Simulation summary

Compound; System; Functional; Remark; Result
interstitial Ru impurity in hydrogenated silicon carbonitride dielectric (amorphous SiCN:H, [H] = 21 at.%); mean over cells' lowest sites; DD-PBE0 on r2SCAN geometries; "not checked against measurements; the glass is a bond-switching model; the guest binds to a flaw of the glass in some cells"; "(+/0) defect level above the top of the valence band 0.86 eV; (0/−) defect level above the top of the valence band 2.71 eV"
substitutional vanadium at the Zr site in free-standing monolayer 1T-ZrS₂; -; DFT-HSE06; such values missed their lab check; "(2+/0) defect level above the top of the valence band 0.22 eV; (2+/0) defect level below the bottom of the conduction band 1.83 eV; (+2/0) charge transition level relative to the vacuum level -6.89 eV"
AlSb; Fe interstitial (Feᵢ); DD-RSH-CAM; "a lower state may be missing; spin-orbit coupling matters here, and is left out; less sure for a partly filled d or f shell; this method missed its lab check"; "(+/0) defect level above the top of the valence band 1.36 eV; (+/0) defect level below the bottom of the conduction band 0.43 eV"
zinc blende Ge₀.₅Si₀.₅; Ge-site S (SGe); DD-RSH-CAM; -; "(2+/+) defect level above the top of the valence band 0.31 eV; (2+/+) defect level below the bottom of the conduction band 0.70 eV; (+/0) defect level above the top of the valence band 0.64 eV; (+/0) defect level below the bottom of the conduction band 0.37 eV"